First-principles data

When the gas-phase reaction BBr3 + CH3CH(CH3)OH → BBr2OCH(CH3)2 + HBr is calculated with transition-state theory with Eckart tunneling on CCSD(T)//ωB97X-D3(BJ) (remark: the same calculation in ωB97M-V missed its lab check on rates; its basis overbinds saddles with such heavy atoms, so the barrier is probably too low), the log10 of the rate constant in cm³ molecule⁻¹ s⁻¹ (100 °C, high-pressure limit) is -15.9, the log10 of the rate constant in cm³ molecule⁻¹ s⁻¹ (200 °C, high-pressure limit) is -15.8, the log10 of the rate constant in cm³ molecule⁻¹ s⁻¹ (300 °C, high-pressure limit) is -15.7 and the log10 of the rate constant in cm³ molecule⁻¹ s⁻¹ (400 °C, high-pressure limit) is -15.6.
We ran transition-state theory with Eckart tunneling on CCSD(T)//ωB97X-D3(BJ) on the gas-phase reaction Ta(OH)2I3 + H2O → Ta(OH)3I2 + HI (remark: the same calculation in ωB97M-V missed its lab check on rates; overstated, as the saddle lies below the reactants; its basis overbinds saddles with such heavy atoms, so the barrier is probably too low) and found that its log10 of the rate constant in cm³ molecule⁻¹ s⁻¹ (100 °C, high-pressure limit) is -13.8, its log10 of the rate constant in cm³ molecule⁻¹ s⁻¹ (200 °C, high-pressure limit) is -13.9, its log10 of the rate constant in cm³ molecule⁻¹ s⁻¹ (300 °C, high-pressure limit) is -13.9 and its log10 of the rate constant in cm³ molecule⁻¹ s⁻¹ (400 °C, high-pressure limit) is -13.9.
We ran transition-state theory with Eckart tunneling on ωB97M-V//ωB97X-D3(BJ) on the gas-phase insertion Ru(CH3)Cp(CO)2 + SiF2 → Ru(SiF2CH3)Cp(CO)2 (remark: this method missed its lab check on rates; one step's saddle wasn't found in DFT; may be far slower at low pressure) and found that its log10 of the rate constant in cm³ molecule⁻¹ s⁻¹ (100 °C, high-pressure limit) is -27.1, its log10 of the rate constant in cm³ molecule⁻¹ s⁻¹ (200 °C, high-pressure limit) is -24.5, its log10 of the rate constant in cm³ molecule⁻¹ s⁻¹ (300 °C, high-pressure limit) is -22.8 and its log10 of the rate constant in cm³ molecule⁻¹ s⁻¹ (400 °C, high-pressure limit) is -21.5.
We ran transition-state theory with Eckart tunneling on r2SCAN-D4//ωB97X-D3(BJ) on the gas-phase protolysis Zr(CH3O)Cl3 + CH3OH → Zr(CH3O)2Cl2 + HCl (remark: the same calculation in ωB97M-V missed its lab check on rates) and found that its log10 of the rate constant in cm³ molecule⁻¹ s⁻¹ (100 °C, high-pressure limit) is -14.1, its log10 of the rate constant in cm³ molecule⁻¹ s⁻¹ (200 °C, high-pressure limit) is -14.1, its log10 of the rate constant in cm³ molecule⁻¹ s⁻¹ (300 °C, high-pressure limit) is -14.1 and its log10 of the rate constant in cm³ molecule⁻¹ s⁻¹ (400 °C, high-pressure limit) is -14.0.
When the gas-phase abstraction Hf(N(CH3)2)3Cp + CH3 → Hf(CH3NCH2)(N(CH3)2)2Cp + CH4 is calculated with transition-state theory with Eckart tunneling on ωB97M-V//ωB97X-D3(BJ) (remark: not checked against measurements), the log10 of the rate constant in cm³ molecule⁻¹ s⁻¹ (100 °C, high-pressure limit) is -17.8, the log10 of the rate constant in cm³ molecule⁻¹ s⁻¹ (200 °C, high-pressure limit) is -16.9, the log10 of the rate constant in cm³ molecule⁻¹ s⁻¹ (300 °C, high-pressure limit) is -16.3 and the log10 of the rate constant in cm³ molecule⁻¹ s⁻¹ (400 °C, high-pressure limit) is -15.9.
When the gas-phase reaction Al(CH3CH(CH3)O)(CH3)2 + SiF(OSiH3)3 → Al(CH3CH(CH3)O)(CH3)F + Si(CH3)(OSiH3)3 (second reactant: a molecular model of a fluoride; surface modeled: silica) is calculated with transition-state theory with Eckart tunneling on r2SCAN-D4//ωB97X-D3(BJ) (remark: not checked against measurements; a lower saddle may exist), the log10 of the rate constant in cm³ molecule⁻¹ s⁻¹ (100 °C, high-pressure limit) is -24.7, the log10 of the rate constant in cm³ molecule⁻¹ s⁻¹ (200 °C, high-pressure limit) is -23.3, the log10 of the rate constant in cm³ molecule⁻¹ s⁻¹ (300 °C, high-pressure limit) is -22.4 and the log10 of the rate constant in cm³ molecule⁻¹ s⁻¹ (400 °C, high-pressure limit) is -21.6.
When the gas-phase reaction MoCl5 + PH3 → Mo(PH2)Cl4 + HCl is calculated with transition-state theory with Eckart tunneling on r2SCAN-D4//ωB97X-D3(BJ) (remark: the same calculation in ωB97M-V missed its lab check on rates), the log10 of the rate constant in cm³ molecule⁻¹ s⁻¹ (100 °C, high-pressure limit) is -21.3, the log10 of the rate constant in cm³ molecule⁻¹ s⁻¹ (200 °C, high-pressure limit) is -19.8, the log10 of the rate constant in cm³ molecule⁻¹ s⁻¹ (300 °C, high-pressure limit) is -18.7 and the log10 of the rate constant in cm³ molecule⁻¹ s⁻¹ (400 °C, high-pressure limit) is -17.9.
When the gas-phase ligand exchange Ti(N(CH3)2)3Cp + Al(CH3)3 → Ti(N(CH3)2)2(CH3)Cp + Al(N(CH3)2)(CH3)2 is calculated with transition-state theory with Eckart tunneling on r2SCAN-D4//ωB97X-D3(BJ) (remark: not checked against measurements; overstated, as the saddle lies below the reactants), the log10 of the rate constant in cm³ molecule⁻¹ s⁻¹ (100 °C, high-pressure limit) is -18.7, the log10 of the rate constant in cm³ molecule⁻¹ s⁻¹ (200 °C, high-pressure limit) is -18.5, the log10 of the rate constant in cm³ molecule⁻¹ s⁻¹ (300 °C, high-pressure limit) is -18.3 and the log10 of the rate constant in cm³ molecule⁻¹ s⁻¹ (400 °C, high-pressure limit) is -18.1.
When the gas-phase protolysis Al(CH3CH(CH3)O)(CH3)Cl + HCl → Al(CH3CH(CH3)O)Cl2 + CH4 is calculated with transition-state theory with Eckart tunneling on PBE0-D3(BJ)//ωB97X-D3(BJ) (remark: the same calculation in ωB97M-V missed its lab check on rates), the log10 of the rate constant in cm³ molecule⁻¹ s⁻¹ (100 °C, high-pressure limit) is -14.2, the log10 of the rate constant in cm³ molecule⁻¹ s⁻¹ (200 °C, high-pressure limit) is -14.0, the log10 of the rate constant in cm³ molecule⁻¹ s⁻¹ (300 °C, high-pressure limit) is -13.9 and the log10 of the rate constant in cm³ molecule⁻¹ s⁻¹ (400 °C, high-pressure limit) is -13.8.
We ran transition-state theory with Eckart tunneling on ωB97M-V//ωB97X-D3(BJ) on the exchange reaction RhHCl2(g) + SiH4(g) → RhH2Cl(g) + SiH3Cl(g) (remark: not checked against measurements; the pair may lose H2 instead; needs a change of spin, so may be far slower; a path in another spin may be far faster) and found that its log10 of the rate constant in cm³ molecule⁻¹ s⁻¹ (100 °C, triplet path, high-pressure limit) is -23.5, its log10 of the rate constant in cm³ molecule⁻¹ s⁻¹ (200 °C, triplet path, high-pressure limit) is -21.4, its log10 of the rate constant in cm³ molecule⁻¹ s⁻¹ (300 °C, triplet path, high-pressure limit) is -19.9 and its log10 of the rate constant in cm³ molecule⁻¹ s⁻¹ (400 °C, triplet path, high-pressure limit) is -18.9.
When the gas-phase oxidative addition Ru(chd)(CO)2 + PH3 → RuH(PH2)(chd)(CO)2 (chd: 1,3-cyclohexadiene) is calculated with transition-state theory with Eckart tunneling on ωB97M-V//ωB97X-D3(BJ) (remark: this method missed its lab check on rates; overstated, as the saddle lies below the reactants; may be far slower at low pressure; the pair may be trapped as a complex), the log10 of the rate constant in cm³ molecule⁻¹ s⁻¹ (100 °C, high-pressure limit) is -9.4, the log10 of the rate constant in cm³ molecule⁻¹ s⁻¹ (200 °C, high-pressure limit) is -9.4, the log10 of the rate constant in cm³ molecule⁻¹ s⁻¹ (300 °C, high-pressure limit) is -9.7 and the log10 of the rate constant in cm³ molecule⁻¹ s⁻¹ (400 °C, high-pressure limit) is -10.1.
We ran transition-state theory with Eckart tunneling on PBE0-D3(BJ)//ωB97X-D3(BJ) on the gas-phase protolysis ScCp2Cl + HCOOH → Sc(HCOO)Cp2 + HCl (remark: the same calculation in ωB97M-V missed its lab check on rates; overstated, as the saddle lies below the reactants) and found that its log10 of the rate constant in cm³ molecule⁻¹ s⁻¹ (100 °C, high-pressure limit) is -12.6, its log10 of the rate constant in cm³ molecule⁻¹ s⁻¹ (200 °C, high-pressure limit) is -13.2, its log10 of the rate constant in cm³ molecule⁻¹ s⁻¹ (300 °C, high-pressure limit) is -13.5 and its log10 of the rate constant in cm³ molecule⁻¹ s⁻¹ (400 °C, high-pressure limit) is -13.8.
We ran transition-state theory with Eckart tunneling on CCSD(T)//ωB97X-D3(BJ) on the gas-phase reaction BBr3 + HN(CH3)2 → BBr2N(CH3)2 + HBr (remark: the same calculation in ωB97M-V missed its lab check on rates; overstated, as the saddle lies below the reactants; its basis overbinds saddles with such heavy atoms, so the barrier is probably too low) and found that its log10 of the rate constant in cm³ molecule⁻¹ s⁻¹ (100 °C, high-pressure limit) is -11.3, its log10 of the rate constant in cm³ molecule⁻¹ s⁻¹ (200 °C, high-pressure limit) is -12.0, its log10 of the rate constant in cm³ molecule⁻¹ s⁻¹ (300 °C, high-pressure limit) is -12.5 and its log10 of the rate constant in cm³ molecule⁻¹ s⁻¹ (400 °C, high-pressure limit) is -12.8.
We ran transition-state theory with Eckart tunneling on ωB97M-V//ωB97X-D3(BJ) on the gas-phase oxidative addition Rh(hfac)(CO)2 + N2H4 → Rh(hfac)(NH2)2(CO)2 (hfac: hexafluoroacetylacetonate) (remark: this method missed its lab check on rates; spin-contaminated; may be far slower at low pressure) and found that its log10 of the rate constant in cm³ molecule⁻¹ s⁻¹ (100 °C, high-pressure limit) is -42.3, its log10 of the rate constant in cm³ molecule⁻¹ s⁻¹ (200 °C, high-pressure limit) is -36.4, its log10 of the rate constant in cm³ molecule⁻¹ s⁻¹ (300 °C, high-pressure limit) is -32.5 and its log10 of the rate constant in cm³ molecule⁻¹ s⁻¹ (400 °C, high-pressure limit) is -29.7.
We ran transition-state theory with Eckart tunneling on r2SCAN-D4//ωB97X-D3(BJ) on the gas-phase reaction Pt(CH3O)(CH3)(CO)2 + CH3OH → Pt(CH3O)2(CO)2 + CH4 (remark: the same calculation in ωB97M-V missed its lab check on rates) and found that its log10 of the rate constant in cm³ molecule⁻¹ s⁻¹ (100 °C, high-pressure limit) is -36.0, its log10 of the rate constant in cm³ molecule⁻¹ s⁻¹ (200 °C, high-pressure limit) is -31.6, its log10 of the rate constant in cm³ molecule⁻¹ s⁻¹ (300 °C, high-pressure limit) is -28.7 and its log10 of the rate constant in cm³ molecule⁻¹ s⁻¹ (400 °C, high-pressure limit) is -26.5.
We ran transition-state theory with Eckart tunneling on ωB97M-V//ωB97X-D3(BJ) on the gas-phase protolysis Mo(CH2CHCH2)Cp(CO)2 + HBr → MoCpBr(CO)2 + CH3CHCH2 (remark: this method missed its lab check on rates) and found that its log10 of the rate constant in cm³ molecule⁻¹ s⁻¹ (100 °C, high-pressure limit) is -21.9, its log10 of the rate constant in cm³ molecule⁻¹ s⁻¹ (200 °C, high-pressure limit) is -20.2, its log10 of the rate constant in cm³ molecule⁻¹ s⁻¹ (300 °C, high-pressure limit) is -19.0 and its log10 of the rate constant in cm³ molecule⁻¹ s⁻¹ (400 °C, high-pressure limit) is -18.1.
We ran transition-state theory with Eckart tunneling on PW6B95-D3(BJ)//ωB97X-D3(BJ) on the gas-phase protolysis Pt(acac)2 + H2O2 → Pt(acac)(OOH) + Hacac (Hacac: acetylacetone (enol), acac: acetylacetonate) (remark: the same calculation in ωB97M-V missed its lab check on rates; in ωB97M-V at 300 °C it's limited by the products' separation, so only an upper bound; part of the path wasn't followed, so the barrier may be higher; a far lower saddle may exist; a second search found a slower path, over a saddle) and found that its log10 of the rate constant in cm³ molecule⁻¹ s⁻¹ (100 °C, high-pressure limit) is -25.0, its log10 of the rate constant in cm³ molecule⁻¹ s⁻¹ (200 °C, high-pressure limit) is -21.2, its log10 of the rate constant in cm³ molecule⁻¹ s⁻¹ (300 °C, high-pressure limit) is -18.8 and its log10 of the rate constant in cm³ molecule⁻¹ s⁻¹ (400 °C, high-pressure limit) is -17.6.
We ran transition-state theory with Eckart tunneling on r2SCAN-D4//ωB97X-D3(BJ) (ωB97X-V for some structures) on the reaction of MoBr4 with SiH2Cl2 to form Mo(SiHCl2)Br3 and HBr in the gas phase (remark: not checked against measurements) and found that its log10 of the rate constant in cm³ molecule⁻¹ s⁻¹ (100 °C, high-pressure limit) is -30.6, its log10 of the rate constant in cm³ molecule⁻¹ s⁻¹ (200 °C, high-pressure limit) is -27.1, its log10 of the rate constant in cm³ molecule⁻¹ s⁻¹ (300 °C, high-pressure limit) is -24.8 and its log10 of the rate constant in cm³ molecule⁻¹ s⁻¹ (400 °C, high-pressure limit) is -23.1.
We ran transition-state theory with Eckart tunneling on CCSD(T)//ωB97X-D3(BJ) on the gas-phase protolysis Si(CH3)2(NH2)2 + NH3 → Si(CH3)(NH2)3 + CH4 (remark: the same calculation in ωB97M-V missed its lab check on rates) and found that its log10 of the rate constant in cm³ molecule⁻¹ s⁻¹ (100 °C, high-pressure limit) is -39.8, its log10 of the rate constant in cm³ molecule⁻¹ s⁻¹ (200 °C, high-pressure limit) is -34.5, its log10 of the rate constant in cm³ molecule⁻¹ s⁻¹ (300 °C, high-pressure limit) is -31.0 and its log10 of the rate constant in cm³ molecule⁻¹ s⁻¹ (400 °C, high-pressure limit) is -28.4.
We ran transition-state theory with Eckart tunneling on CCSD(T)//ωB97X-D3(BJ) on the exchange reaction AlH2(C2H5)(g) + SiH4(g) → AlH3(g) + SiH3CH2CH3(g) (remark: not checked against measurements) and found that its log10 of the rate constant in cm³ molecule⁻¹ s⁻¹ (100 °C, high-pressure limit) is -27.2, its log10 of the rate constant in cm³ molecule⁻¹ s⁻¹ (200 °C, high-pressure limit) is -24.4, its log10 of the rate constant in cm³ molecule⁻¹ s⁻¹ (300 °C, high-pressure limit) is -22.5 and its log10 of the rate constant in cm³ molecule⁻¹ s⁻¹ (400 °C, high-pressure limit) is -21.1.
When the vapor-phase conversion of In(CH3)3 to In((CH3)3CNH)(CH3)2 by protonolysis with (CH3)3CNH2 (byproduct CH4) is calculated with transition-state theory with Eckart tunneling on PBE0-D3(BJ)//ωB97X-D3(BJ) (remark: the same calculation in ωB97M-V missed its lab check on rates), the log10 of the rate constant in cm³ molecule⁻¹ s⁻¹ (100 °C, high-pressure limit) is -22.9, the log10 of the rate constant in cm³ molecule⁻¹ s⁻¹ (200 °C, high-pressure limit) is -21.5, the log10 of the rate constant in cm³ molecule⁻¹ s⁻¹ (300 °C, high-pressure limit) is -20.5 and the log10 of the rate constant in cm³ molecule⁻¹ s⁻¹ (400 °C, high-pressure limit) is -19.7.
We ran transition-state theory with Eckart tunneling on PBE0-D3(BJ)//ωB97X-D3(BJ) on the gas-phase oxidative addition of N2H4 to RhCl3 to form Rh(NH2)2Cl3 (remark: the same calculation in ωB97M-V missed its lab check on rates; a ground state's spin is unsure; spin-contaminated; may be far slower at low pressure; the pair may be trapped as a complex) and found that its log10 of the rate constant in cm³ molecule⁻¹ s⁻¹ (100 °C, high-pressure limit) is -13.8, its log10 of the rate constant in cm³ molecule⁻¹ s⁻¹ (200 °C, high-pressure limit) is -13.9, its log10 of the rate constant in cm³ molecule⁻¹ s⁻¹ (300 °C, high-pressure limit) is -13.9 and its log10 of the rate constant in cm³ molecule⁻¹ s⁻¹ (400 °C, high-pressure limit) is -13.8.
We ran transition-state theory with Eckart tunneling on r2SCAN-D4//ωB97X-D3(BJ) on the exchange reaction HfF4(g) + SiH2I2(g) → HfF3I(g) + SiH2FI(g) (remark: not checked against measurements) and found that its log10 of the rate constant in cm³ molecule⁻¹ s⁻¹ (100 °C, high-pressure limit) is -19.3, its log10 of the rate constant in cm³ molecule⁻¹ s⁻¹ (200 °C, high-pressure limit) is -18.3, its log10 of the rate constant in cm³ molecule⁻¹ s⁻¹ (300 °C, high-pressure limit) is -17.6 and its log10 of the rate constant in cm³ molecule⁻¹ s⁻¹ (400 °C, high-pressure limit) is -17.1.
When the gas-phase reaction RuO4 + SiCl(OSiH3)3 → RuO3(OSi(OSiH3)3)Cl (second reactant: a molecular model of a chloride; surface modeled: silica) is calculated with transition-state theory with Eckart tunneling on r2SCAN-D4//ωB97X-D3(BJ) (remark: not checked against measurements), the log10 of the rate constant in cm³ molecule⁻¹ s⁻¹ (100 °C, high-pressure limit) is -32.8, the log10 of the rate constant in cm³ molecule⁻¹ s⁻¹ (200 °C, high-pressure limit) is -29.1, the log10 of the rate constant in cm³ molecule⁻¹ s⁻¹ (300 °C, high-pressure limit) is -26.7 and the log10 of the rate constant in cm³ molecule⁻¹ s⁻¹ (400 °C, high-pressure limit) is -24.9.
We ran transition-state theory with Eckart tunneling on CCSD(T)//ωB97X-D3(BJ) on the gas-phase oxidative addition Rh(C2H4)Cp + HF → RhH(C2H4)CpF (remark: the same calculation in ωB97M-V missed its lab check on rates; may be far slower at low pressure; its basis overbinds saddles with such heavy atoms, so the barrier is probably too low) and found that its log10 of the rate constant in cm³ molecule⁻¹ s⁻¹ (100 °C, high-pressure limit) is -16.5, its log10 of the rate constant in cm³ molecule⁻¹ s⁻¹ (200 °C, high-pressure limit) is -15.8, its log10 of the rate constant in cm³ molecule⁻¹ s⁻¹ (300 °C, high-pressure limit) is -15.3 and its log10 of the rate constant in cm³ molecule⁻¹ s⁻¹ (400 °C, high-pressure limit) is -14.9.
We ran transition-state theory with Eckart tunneling on PBE0-D3(BJ)//ωB97X-D3(BJ) on the exchange reaction Ru(CH3)2Cl2(g) + Al(CH3)3(g) → Ru(CH3)3Cl(g) + Al(CH3)2Cl(g) (remark: not checked against measurements; in ωB97M-V at 300 °C it's limited by collisions, so only an upper bound; needs a change of spin, so may be far slower; overstated, as the saddle lies below the reactants) and found that its log10 of the rate constant in cm³ molecule⁻¹ s⁻¹ (100 °C, triplet path, high-pressure limit) is -9.5, its log10 of the rate constant in cm³ molecule⁻¹ s⁻¹ (200 °C, triplet path, high-pressure limit) is -9.5, its log10 of the rate constant in cm³ molecule⁻¹ s⁻¹ (300 °C, triplet path, high-pressure limit) is -9.5 and its log10 of the rate constant in cm³ molecule⁻¹ s⁻¹ (400 °C, triplet path, high-pressure limit) is -9.9.
When the gas-phase reaction Si(CH3)4 + HBr → SiBr(CH3)3 + CH4 is calculated with transition-state theory with Eckart tunneling on PBE0-D3(BJ)//ωB97X-D3(BJ) (remark: the same calculation in ωB97M-V missed its lab check on rates), the log10 of the rate constant in cm³ molecule⁻¹ s⁻¹ (100 °C, high-pressure limit) is -30.7, the log10 of the rate constant in cm³ molecule⁻¹ s⁻¹ (200 °C, high-pressure limit) is -26.9, the log10 of the rate constant in cm³ molecule⁻¹ s⁻¹ (300 °C, high-pressure limit) is -24.4 and the log10 of the rate constant in cm³ molecule⁻¹ s⁻¹ (400 °C, high-pressure limit) is -22.6.
When the gas-phase reaction Ga(CH3)2F + HF → Ga(CH3)F2 + CH4 is calculated with transition-state theory with Eckart tunneling on PW6B95-D3(BJ)//ωB97X-D3(BJ) (remark: the same calculation in ωB97M-V missed its lab check on rates), the log10 of the rate constant in cm³ molecule⁻¹ s⁻¹ (100 °C, high-pressure limit) is -17.5, the log10 of the rate constant in cm³ molecule⁻¹ s⁻¹ (200 °C, high-pressure limit) is -16.5, the log10 of the rate constant in cm³ molecule⁻¹ s⁻¹ (300 °C, high-pressure limit) is -15.9 and the log10 of the rate constant in cm³ molecule⁻¹ s⁻¹ (400 °C, high-pressure limit) is -15.4.
We ran transition-state theory with Eckart tunneling on CCSD(T)//ωB97X-D3(BJ) on the gas-phase protolysis SiHCl(OCH3)2 + CH3OH → SiH(OCH3)3 + HCl (remark: the same calculation in ωB97M-V missed its lab check on rates) and found that its log10 of the rate constant in cm³ molecule⁻¹ s⁻¹ (100 °C, high-pressure limit) is -22.9, its log10 of the rate constant in cm³ molecule⁻¹ s⁻¹ (200 °C, high-pressure limit) is -21.2, its log10 of the rate constant in cm³ molecule⁻¹ s⁻¹ (300 °C, high-pressure limit) is -20.1 and its log10 of the rate constant in cm³ molecule⁻¹ s⁻¹ (400 °C, high-pressure limit) is -19.3.
When the gas-phase protolysis MoO2(acac)2 + HCOOH → MoO2(HCOO)(acac) + Hacac (Hacac: acetylacetone (enol), acac: acetylacetonate) is calculated with transition-state theory with Eckart tunneling on ωB97M-V//ωB97X-D3(BJ) (remark: this method missed its lab check on rates; overstated, as the saddle lies below the reactants), the log10 of the rate constant in cm³ molecule⁻¹ s⁻¹ (100 °C, high-pressure limit) is -14.2, the log10 of the rate constant in cm³ molecule⁻¹ s⁻¹ (200 °C, high-pressure limit) is -14.4, the log10 of the rate constant in cm³ molecule⁻¹ s⁻¹ (300 °C, high-pressure limit) is -14.5 and the log10 of the rate constant in cm³ molecule⁻¹ s⁻¹ (400 °C, high-pressure limit) is -14.5.
When the gas-phase addition MoOCl3 + N2H4 → Mo(NH2NH)(OH)Cl3 is calculated with transition-state theory with Eckart tunneling on PW6B95-D3(BJ)//ωB97X-D3(BJ) (remark: not checked against measurements; may be far slower at low pressure; the pair may be trapped as a complex), the log10 of the rate constant in cm³ molecule⁻¹ s⁻¹ (100 °C, high-pressure limit) is -20.8, the log10 of the rate constant in cm³ molecule⁻¹ s⁻¹ (200 °C, high-pressure limit) is -19.9, the log10 of the rate constant in cm³ molecule⁻¹ s⁻¹ (300 °C, high-pressure limit) is -19.2 and the log10 of the rate constant in cm³ molecule⁻¹ s⁻¹ (400 °C, high-pressure limit) is -18.6.
When the gas-phase reaction BF2CH3 + HF → BF3 + CH4 is calculated with transition-state theory with Eckart tunneling on PBE0-D3(BJ)//ωB97X-D3(BJ) (remark: the same calculation in ωB97M-V missed its lab check on rates), the log10 of the rate constant in cm³ molecule⁻¹ s⁻¹ (100 °C, high-pressure limit) is -27.1, the log10 of the rate constant in cm³ molecule⁻¹ s⁻¹ (200 °C, high-pressure limit) is -24.4, the log10 of the rate constant in cm³ molecule⁻¹ s⁻¹ (300 °C, high-pressure limit) is -22.6 and the log10 of the rate constant in cm³ molecule⁻¹ s⁻¹ (400 °C, high-pressure limit) is -21.2.